First-principles data

DFT (LDA) predicts that NbAu3 intermetallic (space group P4/nmm) has a DOS within ~0.2 eV of E_F of 0.716 states/eV per atom.

DFT-PBEsol predicts that cesium indium sulfide (CsInS2) (space group I-4m2) has an electron effective mass of 0.23 m₀.

SevenNet-0 (machine-learned potential) gives BaSr5SSe3Te2 (space group Cm) an atomic volume of 33.9 Å³/atom.

rVV10 gives SnPtS2TeSe (space group C2/m) (remark: without LO-TO splitting) a highest optical phonon frequency at Γ of 281 cm-1.

PET-MAD-S 1.6+D3(BJ) (machine-learned potential) predicts that Cs2PtF4Cl2 (space group I4/mmm) has an arithmetic mean of the Voigt and Reuss shear moduli of 10.73 GPa, a Young's modulus (Voigt–Reuss–Hill average) of 27.13 GPa, an elastic modulus C11 of 47.69 GPa, an elastic modulus C12 of 11.88 GPa, an elastic modulus C13 of 7.85 GPa and an elastic modulus C33 of 28.69 GPa.

DFT (LDA) gives NbVW intermetallic (space group P-3m1) (remark: doubtful: it includes the strain energy of another functional's geometry) a formation energy referenced to the P-3m1 phases of V2W and Nb2W of 31.00 meV atom⁻¹.

DFT-PBEsol predicts that strontium magnesium arsenide (Sr2MgAs2) (space group Cmc2_1) has an atomic volume of 28.0 Å³/atom.

r2SCAN+rVV10 gives Ge5Sn3C6 (space group Cm) (remark: doubtful: it includes the strain energy of another functional's geometry) a ΔE_f of 0.69 eV/atom.

DFT (LDA) gives rubidium strontium bismuth bromide (RbSrBiBr6) (space group P312) (remark: doubtful) a reciprocal of the direction-averaged inverse hole effective mass of 3.310 m₀.

rVV10 predicts that IrGaS (space group Pmn21) has an atomic volume of 17.3 Å³/atom.

HISS gives lithium zinc gallium selenide (LiZn2GaSe4) (space group I-42m) an elastic modulus C13 of 45.06 GPa, an elastic modulus C33 of 78.58 GPa, an elastic modulus C44 of 37.24 GPa, a polycrystalline Poisson's ratio ν (Hill average) of 0.291, a longitudinal sound velocity v_l (polycrystalline) of 4.351 km/s and a shear sound speed (polycrystalline) of 2.361 km/s.

DFT-PBEsol predicts that zirconium titanium platinum silicide (ZrTi2Pt3Si3) (space group P3m1) has an atomic volume of 17.3 Å³/atom.

MS1 predicts that zirconium titanium platinum silicide (ZrTiPt2Si2) (space group P-4m2) has a ΔE_f of -1.01 eV/atom.

hybrid DFT (HSE06) gives CaGaAsO (space group P63mc) (on the lattice of CaAlAsO) a calculated energy band gap of 2.47 eV.

DFT-PBEsol gives ScAsTe (space group P4/nmm) a ΔE_f of -1.04 eV/atom.

DFT (r2SCAN) predicts that Ga3NPSb (space group P3m1) (external pressure of 8 GPa) has a lattice parameter along the a axis of 3.663 angstrom, a lattice parameter c of 9.371 angstrom, a ρ of 5.731 g/cm^3, a mean nearest-neighbor separation of 2.167 angstrom, a minimum distance from Ga to its nearest neighbors of 1.926 angstrom and a maximum distance from Ga to its first-shell neighbors of 2.485 angstrom.

SCAN gives Nb4V2CN5 (space group P3m1) a DOS within ~0.4 eV of E_F of 0.327 states/eV per atom.

HSE12 gives C11b Cr2Al (space group I4/mmm) (+2% uniaxial strain along [100], other dimensions held) (remark: without LO-TO splitting) a highest optical phonon frequency at Γ of 444 cm-1.

DFT (r2SCAN) predicts that BaNiZnCl6 (space group P312) (remark: doubtful) has an electron effective mass of 4.88 m₀.

MACE-MPA-0 (machine-learned potential) predicts that strontium lead tin oxide (Sr2PbSnO6) (space group P2_1/c) (external pressure of 12 GPa) has a min. optical phonon freq. at Γ (imag. as negative) of 78.76 cm-1.

AM05 predicts that YZr3 intermetallic (space group P6_3/mmc) has an atomic volume of 24.3 Å³/atom.

WC gives Sr4O2IBr3 (space group Cm) (remark: doubtful) a reciprocal of the direction-averaged inverse hole effective mass of 1.742 m₀.

OFR2 gives TiCu2Ga intermetallic (space group P4/mmm) a ΔE_f of -0.16 eV/atom.

DFT (r2SCAN) gives SrCaAlTaO6 (space group F-43m) an atomic volume of 11.5 Å³/atom.

DFT (r2SCAN) predicts that CrHfAs2 (space group P-3m1) (+2% biaxial strain in the (0001) plane, other dimensions held) has a mean nearest-neighbor separation of 2.647 angstrom, a minimum distance from Cr to its nearest neighbors of 2.613 angstrom and a maximum distance from Cr to its first-shell neighbors of 2.613 angstrom.

DFT (r2SCAN) gives BaYAuTe3 (space group Cmcm) a ΔE_f of -1.47 eV/atom.

GFN1-xTB (tight binding) predicts that Ga4SiO4 (space group I-4) has an elastic modulus C44 of 19.03 GPa, a polycrystalline Poisson's ratio ν (Hill average) of 0.349, a longitudinal sound velocity v_l (polycrystalline) of 4.618 km/s, a shear sound speed (polycrystalline) of 2.225 km/s and a Debye temperature derived from elastic moduli of 287.3 K.

BLYP predicts that Ti2Ir2Rh3Pt (space group Fmmm) (remark: doubtful: it includes the strain energy of another functional's geometry) has a formation energy referenced to the P4/mmm phases of TiIrPt2 and TiIrRh2 of -13.90 meV atom⁻¹.

DFT-PBEsol predicts that lithium calcium arsenide (Li4CaAs2) (space group R-3m) has a reciprocal of the direction-averaged inverse hole effective mass of 0.321 m₀, an arithmetic mean of the Voigt and Reuss shear moduli of 36.02 GPa, a Young's modulus (Voigt–Reuss–Hill average) of 83.87 GPa, an elastic modulus C11 of 103.2 GPa and an elastic modulus C12 of 18.90 GPa.

hybrid DFT (HSE06) predicts that CuAuSn intermetallic (space group I4/mmm) (under uniaxial strain of +4.5% in the [110] direction) has a min. optical phonon freq. at Γ (imag. as negative) of 31.53 cm-1.

hybrid DFT (HSE06) predicts that iridium tin selenide (IrSnSe) (space group P2_1/c) has an atomic volume of 20.0 Å³/atom.

hybrid DFT (HSE06) predicts that KSiO2H (space group Cmcm) has a calculated energy band gap of 6.09 eV.